Calculated properties

crystal & system & method & remark & cluster binding energy per atom vs. separated adatoms on the surface (positive = bound) [eV] \\
\hline
2-atom Co cluster on H-passivated Si(111) with one H per surface Si atom & lowest energy found, reactions with the surface allowed & r²SCAN+rVV10 & this method missed its lab check; an atom lies within the surface; includes the cost of raising sunken adatoms to the surface; it reacts with the surface, and a lower structure may well be missing & -0.10 \\